DFT results

With optB88-vdW, we obtain for Nb2 P3 Ta1 [Immm] an electronic DOS in a window of about ±0.2 eV centered on the Fermi energy of 0.695 states/eV per atom. Calculations on Ag3 W1 [I4/mmm] with revTPSS yield an electronic DOS in a window of about ±0.2 eV centered on the Fermi energy of 0.970 states/eV per atom and a mean magnitude of the group velocity on the Fermi surface of 2.213 10⁵ m/s. Calculations on Cs2LiInI6 [P4/mmm] (at 1 GPa) with DFT-PBE yield an electronic DOS in a window of about ±0.2 eV centered on the Fermi energy of 0.236 states/eV per atom. Calculations on Co2 Fe1 Ni3 [P4mm] with DFT (r2SCAN) yield an electronic DOS in a window of about ±0.2 eV centered on the Fermi energy of 0.834 states/eV per atom, a spin polarization near the Fermi level of -70.27 % and a largest single-site spin moment (m$_{max}$) of 2.827 Bohr magnetons. With r²SCAN+rVV10, we obtain for Ta5Nb [P2/m] (+1% biaxial strain in the (001) plane) an electronic DOS in a window of about ±0.2 eV centered on the Fermi energy of 1.250 states/eV per atom. Calculations on Ga1 Li1 S1 Se1 [P3m1] (+2% equibiaxial strain in (0001), other strain components zero) with PBE+D3(BJ) yield an electronic DOS in a window of about ±0.2 eV centered on the Fermi energy of 0.177 states/eV per atom, a strain energy per atom of 3.225 meV/atom and an average in-plane stress (tensile positive) of 1.398 GPa. Calculations on a 2D sheet of Hf1 Pt1 S2 Te2 (+1.5% uniaxial strain along the shortest lattice vector, other dimensions fixed) with DFT-PBE (remark: doubtful) yield an electronic DOS in a window of about ±0.2 eV centered on the Fermi energy of 0.294 states/eV per atom. With DFT (LDA), we obtain for Pb1 Sn1 [I$\bar{4}$m2] (at 2 gigapascals) an electronic DOS in a window of about ±0.2 eV centered on the Fermi energy of 0.553 states/eV per atom and a mean magnitude of the group velocity on the Fermi surface of 11.94 10⁵ m/s. Calculations on a 2D sheet of Nb2 S1 Se3 with DFT-PBEsol yield an electronic DOS in a window of about ±0.2 eV centered on the Fermi energy of 0.803 states/eV per atom. Calculations on Co2 Fe3 Ni1 [P4/mmm] ((100) biaxial strain, ε = -0.5%) with DFT-PBE yield an electronic DOS in a window of about ±0.2 eV centered on the Fermi energy of 1.034 states/eV per atom, a spin polarization near the Fermi level of -71.63 %, a largest single-site spin moment (m$_{max}$) of 2.788 Bohr magnetons, a strain energy per atom of 0.157 meV/atom and an average in-plane stress (tensile positive) of -0.341 GPa. With SCAN, we obtain for Mo3 Ni1 [Pm$\bar{3}$m] (constrained to the Fe$_3$Ni lattice) (remark: doubtful) an electronic DOS in a window of about ±0.2 eV centered on the Fermi energy of 0.481 states/eV per atom. Calculations on Ta1 W1 [Cmmm] (-4.5% [010] uniaxial strain, lateral dimensions fixed) with rSCAN yield an electronic DOS in a window of about ±0.2 eV centered on the Fermi energy of 0.690 states/eV per atom and a mean magnitude of the group velocity on the Fermi surface of 6.833 10⁵ m/s. With DFT-PBEsol, we obtain for RuNbO4 [Cmmm] (+2.4% biaxial strain in the (100) plane) an electronic DOS in a window of about ±0.2 eV centered on the Fermi energy of 0.645 states/eV per atom, a largest single-site spin moment (m$_{max}$) of 0.000 Bohr magnetons, a strain energy per atom of 20.69 meV/atom and an average in-plane stress (tensile positive) of 12.35 GPa. With PW91, we obtain for Hg2 Mo1 O4 [I4/mmm] (constrained to the Hg$_2$CrO$_4$ lattice) an electronic DOS in a window of about ±0.2 eV centered on the Fermi energy of 0.331 states/eV per atom. With DFT (LDA), we obtain for Mo1 Re1 S2 Se2 [P$\bar{6}$m2] an electronic DOS in a window of about ±0.2 eV centered on the Fermi energy of 0.527 states/eV per atom. With DFT-PBE, we obtain for Al2 P5 Sc2 Y1 [R3m] an electronic DOS in a window of about ±0.2 eV centered on the Fermi energy of 0.152 states/eV per atom. Calculations on Fe3 Pt2 Re3 [Amm2] with DFT (r2SCAN) yield an electronic DOS in a window of about ±0.2 eV centered on the Fermi energy of 0.790 states/eV per atom, a spin polarization near the Fermi level of -7.28 % and a largest single-site spin moment (m$_{max}$) of 2.558 Bohr magnetons. Calculations on Co1 Mo2 Ni1 Si2 [R$\bar{3}$m] with DFT (r2SCAN) yield an electronic DOS in a window of about ±0.2 eV centered on the Fermi energy of 0.600 states/eV per atom. Calculations on Cd2 Cu1 Mg1 O4 [Amm2] with DFT-PBE (remark: doubtful) yield an electronic DOS in a window of about ±0.2 eV centered on the Fermi energy of 0.118 states/eV per atom and a spin polarization near the Fermi level of -73.43 %. Calculations on Ag5 In4 Sn1 [Cm] (+2% equibiaxial strain in (010), other strain components zero) with DFT-PBEsol yield an electronic DOS in a window of about ±0.2 eV centered on the Fermi energy of 0.343 states/eV per atom and an average in-plane stress (tensile positive) of 2.664 GPa. With DFT (r2SCAN), we obtain for Ge2SbGaTe5 [P3m1] (-4.5% biaxial strain in the (0001) plane, other dimensions held) (remark: doubtful) an electronic DOS in a window of about ±0.2 eV centered on the Fermi energy of 0.315 states/eV per atom. Calculations on Co2 Fe1 Ni1 [C2/m] (under uniaxial strain of -1.5% in the [010] direction) with DFT (LDA) yield an electronic DOS in a window of about ±0.2 eV centered on the Fermi energy of 1.114 states/eV per atom, a mean magnitude of the group velocity on the Fermi surface of 2.579 10⁵ m/s, a spin polarization near the Fermi level of -67.40 % and a largest single-site spin moment (m$_{max}$) of 2.591 Bohr magnetons. With DFT-PBEsol, we obtain for YCu2PS2 [I4/mmm] an electronic DOS in a window of about ±0.2 eV centered on the Fermi energy of 0.852 states/eV per atom. With revPBE, we obtain for L12 PdCu$_3$ ((001) biaxial strain, ε = -3%) an electronic DOS in a window of about ±0.2 eV centered on the Fermi energy of 0.352 states/eV per atom and a mean magnitude of the group velocity on the Fermi surface of 7.206 10⁵ m/s. With DFT-PBEsol, we obtain for C3 Nb1 Ta2 [I4/mmm] an electronic DOS in a window of about ±0.2 eV centered on the Fermi energy of 0.277 states/eV per atom. Calculations on Hf2 V1 Zr1 [Imm2] ((001) biaxial strain, ε = -0.5%) with DFT-PBE yield an electronic DOS in a window of about ±0.2 eV centered on the Fermi energy of 1.363 states/eV per atom, a mean magnitude of the group velocity on the Fermi surface of 2.242 10⁵ m/s, a spin polarization near the Fermi level of -32.27 %, a largest single-site spin moment (m$_{max}$) of 1.377 Bohr magnetons, a strain energy per atom of 0.303 meV/atom and an average in-plane stress (tensile positive) of -0.376 GPa. Calculations on C3 Ge1 Sn4 [P$\bar{4}$m2] with DFT (r2SCAN) yield an electronic DOS in a window of about ±0.2 eV centered on the Fermi energy of 0.142 states/eV per atom. Calculations on Hf2 W1 [Cmmm] (under uniaxial strain of -1.2% in the [010] direction) with DFT-PBEsol yield an electronic DOS in a window of about ±0.2 eV centered on the Fermi energy of 1.300 states/eV per atom, a strain energy per atom of 1.457 meV/atom and an applied uniaxial stress (σ > 0 for tension) of -1.973 GPa. Calculations on Pb2RuGeO6 [I4/m] with DFT-PBEsol yield an electronic DOS in a window of about ±0.2 eV centered on the Fermi energy of 0.459 states/eV per atom, a spin polarization near the Fermi level of -81.71 % and a largest single-site spin moment (m$_{max}$) of 1.257 Bohr magnetons. Calculations on TaW2N3 [R32] (on the lattice of TaNb2N3) with optB88-vdW yield an electronic DOS in a window of about ±0.2 eV centered on the Fermi energy of 0.500 states/eV per atom. Calculations on Ge5 Si1 Sn4 [Imm2] ((001) biaxial strain, ε = +1.5%) with DFT-PBE yield an electronic DOS in a window of about ±0.2 eV centered on the Fermi energy of 0.106 states/eV per atom, a strain energy per atom of 3.166 meV/atom and an average in-plane stress (tensile positive) of 1.195 GPa. Calculations on N3 Ti2 Zr1 [Immm] (under uniaxial strain of -3% in the [010] direction) with DFT-PBE yield an electronic DOS in a window of about ±0.2 eV centered on the Fermi energy of 0.412 states/eV per atom, a strain energy per atom of 15.66 meV/atom and an applied uniaxial stress (σ > 0 for tension) of -16.18 GPa.